Calculated properties

With B3LYP-D4/C-PCM, we obtain for the second transition state in the aqueous cleavage of the Zn-O bond of Zn(OH)(H2O)2-OZn(OH)(H2O)2 (a cluster model of an oxide of In, Ga, Zn or Sn, such as IGZO or ITO) by HF2⁻ with NH4⁺ (3 further explicit waters, etchant at 1 mol/L, its parts already together, a path on which the metal first binds the new group; at this point: Zn-O breaks) an imag. freq. (abs. value) of 94 cm^-1. With ωB97X-D3(BJ), we obtain for the transition state for the abstraction channel leading to ZrF₃ + SiCl₃F in the gas-phase reaction of ZrF₄ with SiCl₃ (doublet pathway) an unsigned imaginary frequency ν_i of 112 cm^-1, a Zr···Cl separation in the shorter of the additional bonds joining the reactants of 2.66 Å, a Zr-Cl Mayer bond index for the shorter of the additional bonds between the reactant fragments of 0.42, a Zr···Cl separation in the longer of the additional bonds joining the reactants of 2.71 Å, a Mayer BO (Zr-Cl, longer additional reactant–reactant bond) of 0.39 and a sum of Hirshfeld charges on the atoms of the first reactant of -0.12 e. With ωB97X-D3(BJ), we obtain for the saddle point for the gas-phase TiBr₂I₂ + HI → TiBrI₃ + HBr protonolysis reaction (on the singlet potential energy surface) an unsigned imaginary frequency ν_i of 546 cm^-1 and a sum of Hirshfeld charges on the atoms of the first reactant of -0.07 e. Calculations on the transition structure for formation of TiH₂(CH₃)Cl and SiH₃Cl via gas-phase ligand exchange of TiH(CH₃)Cl₂ with SiH₄ (on the singlet potential energy surface) with ωB97X-D3(BJ) yield an unsigned imaginary frequency ν_i of 66 cm^-1, a r(Ti–Si) for the extra bond linking the two reactants of 3.02 Å, a Mayer bond order of the additional Ti–Si bond between the two reactants of 0.21 and a sum of Hirshfeld charges on the atoms of the first reactant of -0.03 e. With ωB97X-D3(BJ), we obtain for the transition state of the gas-phase abstraction Ti(N(CH3)2)2Cl2 + O → Ti(CH3NCH2)(N(CH3)2)Cl2 + OH (triplet path) an unsigned imaginary frequency ν_i of 1928 cm^-1, a r(Ti–O) for the extra bond linking the two reactants of 1.69 Å, a Mayer bond order of the additional Ti–O bond between the two reactants of 1.68, a sum of Hirshfeld charges on the atoms of the first reactant of 0.35 e and an α minus β electron population on the first reactant's atoms of 1.99. With B3LYP-D4/C-PCM, we obtain for the first transition state in the aqueous cleavage of the Ga-O bond of GaF2(H2O)-OGa(OH)2(H2O) (a cluster model of Ga2O3) by H3PO4 (3 further explicit waters, etchant at 1 mol/L, a path on which the metal first binds the new group; at this point: Ga-O forms) an imag. freq. (abs. value) of 71 cm^-1 and an angle θ between the incipient bond and the bond to the leaving group (LG) of 86 °. Calculations on the transition state of the gas-phase silylation Sc(Me-amd)3 + SiH4 → Sc(Me-amd)2(SiH3) + HMe-amd (singlet path; HMe-amd: N,N'-dimethylacetamidine, Me-amd: N,N'-dimethylacetamidinate) with ωB97X-D3(BJ) yield an unsigned imaginary frequency ν_i of 1154 cm^-1, a r(Sc–H) for the extra bond linking the two reactants of 2.16 Å, a Mayer bond order of the additional Sc–H bond between the two reactants of 0.15 and a sum of Hirshfeld charges on the atoms of the first reactant of 0.16 e. With B3LYP-D4/C-PCM, we obtain for the first transition state in the aqueous cleavage of the Ga-O bond of Ga(OH)F(H2O)-OGa(OH)2(H2O) (a cluster model of Ga2O3) by HCl (3 further explicit waters, etchant at 1 mol/L, its parts already together, a path on which the metal first binds the new group; at this point: Ga-Cl forms) an imag. freq. (abs. value) of 60 cm^-1 and an angle θ between the incipient bond and the bond to the leaving group (LG) of 75 °. With ωB97X-D3(BJ), we obtain for the transition state of the gas-phase protolysis Pt(CH3)2(cod) + HBr → Pt(CH3)(cod)Br + CH4 (singlet path; cod: 1,5-cyclooctadiene) an unsigned imaginary frequency ν_i of 1095 cm^-1, a r(Pt–H) for the extra bond linking the two reactants of 1.95 Å, a Mayer bond order of the additional Pt–H bond between the two reactants of 0.14 and a sum of Hirshfeld charges on the atoms of the first reactant of 0.35 e. Calculations on the transition structure for formation of WH(CH₃)₅ and GeH₃CH₃ via gas-phase ligand exchange of W(CH₃)₆ with GeH₄ (on the singlet potential energy surface) with ωB97X-D3(BJ) yield an unsigned imaginary frequency ν_i of 215 cm^-1, a r(W–Ge) for the extra bond linking the two reactants of 2.99 Å, a Mayer bond order of the additional W–Ge bond between the two reactants of 0.28 and a sum of Hirshfeld charges on the atoms of the first reactant of -0.01 e. Calculations on the transition state of the gas-phase ligand exchange SiH2Cl2 + Si(CH3)3(N(CH3)2) → SiHCl2N(CH3)2 + SiH(CH3)3 (singlet path) with ωB97X-D3(BJ) yield an unsigned imaginary frequency ν_i of 173 cm^-1, a Si-Si bond length for the extra bond linking the two reactants of 2.80 Å, an additional inter-reactant Si–Si bond order (Mayer) of 0.20 and a sum of Hirshfeld charges on the atoms of the first reactant of -0.16 e. Calculations on the transition state of the gas-phase abstraction Ir(Me-amd)(CO)2 + Cl → Ir(CH3NC(CH2)NCH3)(CO)2 + HCl (doublet path; Me-amd: N,N'-dimethylacetamidinate) with ωB97X-D3(BJ) yield an unsigned imaginary frequency ν_i of 1112 cm^-1, a sum of Hirshfeld charges on the atoms of the first reactant of 0.46 e and an α minus β electron population on the first reactant's atoms of 1.02. With ωB97X-D3(BJ), we obtain for the saddle point for the gas-phase Ta(CH₃)₂Cl₂F + HF → Ta(CH₃)Cl₂F₂ + CH₄ protonolysis reaction (on the singlet potential energy surface) an unsigned imaginary frequency ν_i of 619 cm^-1 and a sum of Hirshfeld charges on the atoms of the first reactant of 0.03 e. Calculations on the saddle point for the gas-phase WOCl₂I₂ + HI → WOClI₃ + HCl protonolysis reaction (on the singlet potential energy surface) with ωB97X-D3(BJ) yield an unsigned imaginary frequency ν_i of 410 cm^-1 and a sum of Hirshfeld charges on the atoms of the first reactant of -0.15 e. With ωB97X-D3(BJ), we obtain for the transition state of the gas-phase reaction CoCp(CO) + Si(OH)3(Si(OH)3) → Co(Si(OH)3)2Cp(CO) (singlet path; second reactant: a molecular model of an oxygen vacancy, which is an Si-Si bond; surface modeled: silica) (remark: another of the model's groups binds in the highest saddle, which may lie too low; spin-contaminated) an unsigned imaginary frequency ν_i of 126 cm^-1, a r(Co–O) for the extra bond linking the two reactants of 2.31 Å, a Mayer bond order of the additional Co–O bond between the two reactants of 0.24, a sum of Hirshfeld charges on the atoms of the first reactant of -0.03 e and an unsigned net spin population on reactant 1's atoms of 0.10. Calculations on the transition state of the gas-phase protolysis Mo((CH3)3CN)2(N(CH3)2)2 + H2O2 → Mo((CH3)3CN)2(N(CH3)2)(OOH) + HN(CH3)2 (on the singlet potential energy surface) with ωB97X-D3(BJ) yield an unsigned imaginary frequency ν_i of 787 cm^-1 and a sum of Hirshfeld charges on the atoms of the first reactant of 0.16 e. Calculations on the OsO₄ + CH₃OH → OsO₃(CH₃O)(OH) addition transition state in the gas phase (on the singlet potential energy surface) with ωB97X-D3(BJ) yield an unsigned imaginary frequency ν_i of 1160 cm^-1 and a sum of Hirshfeld charges on the atoms of the first reactant of 0.01 e. With ωB97X-D3(BJ), we obtain for the transition state of the gas-phase abstraction Rh(EtCp)(chd) + Br → Rh(cyclo[C(CHCH3)CHCHCHCH])(chd) + HBr (doublet path; chd: 1,3-cyclohexadiene) an unsigned imaginary frequency ν_i of 647 cm^-1, a sum of Hirshfeld charges on the atoms of the first reactant of 0.23 e and an α minus β electron population on the first reactant's atoms of 0.74. With ωB97X-D3(BJ), we obtain for the transition structure for formation of WH₄Cl and SiH₃Cl via gas-phase ligand exchange of WH₃Cl₂ with SiH₄ (doublet pathway) an unsigned imaginary frequency ν_i of 21 cm^-1, a r(W–Si) for the extra bond linking the two reactants of 3.33 Å, a Mayer bond order of the additional W–Si bond between the two reactants of 0.13, a sum of Hirshfeld charges on the atoms of the first reactant of -0.07 e and an α minus β electron population on the first reactant's atoms of 0.98. With B3LYP-D4/C-PCM, we obtain for the first transition state in the aqueous cleavage of the Al-O bond of Al(OH)2(H2O)-OSi(OH)3 (a cluster model of a silicate of Al) by oxalic acid (3 further explicit waters, etchant at 1 mol/L, a path on which the metal first binds the new group; at this point: Al-O forms) an imag. freq. (abs. value) of 92 cm^-1. With ωB97X-D3(BJ), we obtain for the transition state of the gas-phase oxidative addition Rh(C2H4)(acac) + N2H4 → Rh(C2H4)(acac)(NH2)2 (singlet path; acac: acetylacetonate) (remark: spin-contaminated) an unsigned imaginary frequency ν_i of 1268 cm^-1, a sum of Hirshfeld charges on the atoms of the first reactant of -0.04 e and an unsigned net spin population on reactant 1's atoms of 0.42. With ωB97X-D3(BJ), we obtain for the transition state of the gas-phase addition WOF4 + SiCl(CH3)3 → W(Si(CH3)3(O))ClF4 (singlet path) an unsigned imaginary frequency ν_i of 192 cm^-1 and a sum of Hirshfeld charges on the atoms of the first reactant of -0.14 e. Calculations on the transition state of the gas-phase reaction HfCpCl3 + Si(NH2)(OSiH3)3 → Hf(NHSi(OSiH3)3)CpCl2 + HCl (singlet path; second reactant: a molecular model of an amino group on oxide; surface modeled: silicon oxynitride) with ωB97X-D3(BJ) (remark: another of the model's groups binds in the highest saddle, which may lie too low) yield an unsigned imaginary frequency ν_i of 32 cm^-1, a r(Hf–O) for the extra bond linking the two reactants of 2.32 Å, a Mayer bond order of the additional Hf–O bond between the two reactants of 0.30 and a sum of Hirshfeld charges on the atoms of the first reactant of 0.06 e. With ωB97X-D3(BJ), we obtain for the saddle point for the gas-phase GeCl₄ + CH₃SH → GeCl₃SCH₃ + HCl protonolysis reaction (on the singlet potential energy surface) an unsigned imaginary frequency ν_i of 593 cm^-1 and a sum of Hirshfeld charges on the atoms of the first reactant of -0.31 e. Calculations on the transition state for the abstraction channel leading to Ta(CH₂)(CH₃)₂Cl₂ + CH₄ in the gas-phase reaction of Ta(CH₃)₃Cl₂ with CH₃ (doublet pathway) with ωB97X-D3(BJ) yield an unsigned imaginary frequency ν_i of 1686 cm^-1, a sum of Hirshfeld charges on the atoms of the first reactant of -0.02 e and an α minus β electron population on the first reactant's atoms of 0.46. Calculations on the saddle point of the gas-phase PtF₆ + HN(CH₃)₂ → Pt(N(CH₃)₂)F₅ + HF protolysis step (triplet PES) with ωB97X-D3(BJ) yield an unsigned imaginary frequency ν_i of 242 cm^-1, a sum of Hirshfeld charges on the atoms of the first reactant of -0.38 e and an α minus β electron population on the first reactant's atoms of 1.06. Calculations on the transition state of the gas-phase addition W((CH3)3CN)2(N(CH3)2)2 + H2O → W((CH3)3CNH)((CH3)3CN)(N(CH3)2)2(OH) (on the singlet potential energy surface) with ωB97X-D3(BJ) yield an unsigned imaginary frequency ν_i of 1328 cm^-1 and a sum of Hirshfeld charges on the atoms of the first reactant of 0.09 e. With ωB97X-D3(BJ), we obtain for the saddle point for the gas-phase Ta(CH₃O)₅ + N₂H₄ → Ta(NH₂NH)(CH₃O)₄ + CH₃OH protonolysis reaction (on the singlet potential energy surface) an unsigned imaginary frequency ν_i of 646 cm^-1 and a sum of Hirshfeld charges on the atoms of the first reactant of 0.03 e. With ωB97X-D3(BJ), we obtain for the transition state of the gas-phase protolysis Nb(N(CH3)2)5 + N2H4 → Nb(N(CH3)2)4(NH2NH) + HN(CH3)2 (on the singlet potential energy surface) an unsigned imaginary frequency ν_i of 1341 cm^-1 and a sum of Hirshfeld charges on the atoms of the first reactant of 0.04 e. Calculations on the second transition state for H₃PO₄-assisted hydrolysis of the Si–N bond in the SiCN cluster model Si(NH₂)₃-NHSi(CH₃)₃ in aqueous solution (3 further explicit waters, etchant at 1 mol/L, associative path; at this point: 2 H transfers) with B3LYP-D4/C-PCM yield an imag. freq. (abs. value) of 846 cm^-1. Calculations on the saddle point for the gas-phase SiBr(OH)₃ + H₂O → Si(OH)₄ + HBr protonolysis reaction (on the singlet potential energy surface) with ωB97X-D3(BJ) yield an unsigned imaginary frequency ν_i of 88 cm^-1 and a sum of Hirshfeld charges on the atoms of the first reactant of -0.27 e. Calculations on the transition state of the gas-phase abstraction Ga(C2H5)3 + Br → Ga(C2H4)(C2H5)2 + HBr (doublet path) with ωB97X-D3(BJ) yield an unsigned imaginary frequency ν_i of 95 cm^-1, a sum of Hirshfeld charges on the atoms of the first reactant of 0.10 e and an α minus β electron population on the first reactant's atoms of 0.90.